Calculated properties

La4SeS3F4 (Fmm2, no. 42) by HSE (remark: doubtful: it includes the strain energy of another functional's geometry) → excess enthalpy over a mechanical mixture of P-6m2 LaSF and P-6m2 LaSeF 4.970 meV/atom